Computed values

| formula | space group | case | method | remark | surface energy [J/m2] |
|---|---|---|---|---|---|
| BeCdHgS$_{3}$ | P3m1, no. 156 | (11$\bar{2}$0) facet, thickness t = 5.8 Å | MACE-MPA-0 (machine-learned potential) | - | 0.18 |
| Fe$_{3}$Ni$_{2}$ | Pmna, no. 53 | (100) facet, thickness t = 4.0 Å | HSE06 | doubtful: it includes the strain energy of another functional's geometry | 1.99 |
| Ti$_{2}$Fe | I4/mmm, no. 139 | (101) facet, thickness t = 8.4 Å | CHGNet 0.3.0 (machine-learned potential) | - | 1.97 |
| NbCrGaC | P63mc | (11-20) surface, 7.5 Å film | SevenNet-l3i5 (machine-learned potential) | - | 2.07 |
| Au$_{2}$Al | Pnma, no. 62 | (100) facet, thickness t = 6.8 Å | r2SCAN | doubtful: it includes the strain energy of another functional's geometry | 1.21 |
| CaAu$_{2}$AgAl$_{2}$ | P$\bar{3}$m1, no. 164 | (10$\bar{1}$0) facet, thickness t = 7.7 Å | HSE06 | doubtful: it includes the strain energy of another functional's geometry | 1.24 |
| Zr$_{6}$Ru$_{5}$Pd | Immm, no. 71 | (001) facet, thickness t = 20.7 Å | vdW-DF3-opt2 | doubtful: it includes the strain energy of another functional's geometry | 2.22 |
| Ba$_{8}$Mg | I4/mmm, no. 139 | (101) facet, thickness t = 9.0 Å | HSE06 | doubtful: it includes the strain energy of another functional's geometry | 0.33 |
| Li$_{4}$BaBi$_{2}$ | R$\bar{3}$m, no. 166 | (10$\bar{1}$0) facet, thickness t = 5.6 Å | HSE06 | doubtful: it includes the strain energy of another functional's geometry | 0.55 |
| VRh | P4/mmm, no. 123 | (110) facet, thickness t = 15.3 Å | PBEsol | - | 2.88 |
| AgAl$_{8}$ | I4/mmm, no. 139 | (001) facet, thickness t = 8.0 Å | EAM (force field) | - | 0.95 |
| Pt$_{2}$Au$_{3}$ | R$\bar{3}$m, no. 166 | (10$\bar{1}$1) facet, thickness t = 7.3 Å | PET-OMAD-S (machine-learned potential) | - | 1.40 |
| Zr$_{2}$TiNbN$_{4}$ | P$\bar{6}$m2, no. 187 | (11$\bar{2}$0) facet, thickness t = 6.1 Å | BEEF-vdW | doubtful: it includes the strain energy of another functional's geometry | 2.34 |
| LaCoGeN | P4/nmm | (100) surface, 5.7 Å film | r2SCAN+rVV10 | - | 1.79 |
| CaCo$_{2}$SiP | I4mm, no. 107 | (100) facet, thickness t = 5.7 Å | MACE-MPA-0 (machine-learned potential) | - | 1.55 |
| SrRh$_{2}$ | P6$_{3}$/mmc, no. 194 | (10$\bar{1}$0) facet, thickness t = 9.3 Å | MACE-MPA-0 (machine-learned potential) | - | 1.02 |
| Sr$_{2}$AlO$_{4}$ | I4/mmm, no. 139 | (100) facet, thickness t = 9.4 Å | BLYP | doubtful: it includes the strain energy of another functional's geometry | 0.86 |
| MgZn$_{2}$Te$_{3}$ | C222$_{1}$, no. 20 | (110) facet, thickness t = 11.8 Å | r2SCAN | - | 0.46 |
| LaAgO | P4/nmm, no. 129 | (100) facet, thickness t = 12.0 Å | LDA | doubtful: it includes the strain energy of another functional's geometry | 0.64 |
| Ti$_{6}$CuGa$_{2}$ | P$\bar{6}$2m, no. 189 | (10$\bar{1}$0) facet, thickness t = 6.3 Å | vdW-DF3-opt2 | doubtful: it includes the strain energy of another functional's geometry | 2.23 |
| L12 AuCu3 | Pm-3m | (311) surface, 5.6 Å film | r2SCAN+SOC | doubtful: it includes the strain energy of another functional's geometry | 1.63 |
| AuAgIn | I4mm, no. 107 | (110) facet, thickness t = 11.2 Å | OFR2 | doubtful: it includes the strain energy of another functional's geometry | 0.62 |
| Ca$_{3}$Pd$_{2}$Ga$_{3}$Ge | P$\bar{6}$2m, no. 189 | (10$\bar{1}$0) facet, thickness t = 18.8 Å | HSE06 | doubtful: it includes the strain energy of another functional's geometry | 0.91 |
| Ti$_{4}$Ru$_{5}$Ge | P4/mmm, no. 123 | (110) facet, thickness t = 8.6 Å | MACE-MPA-0 (machine-learned potential) | - | 2.16 |